{"formula": "Sr3As14", "sg": "P21/c", "xc": "r²SCAN", "formation energy [eV/atom]": -0.50}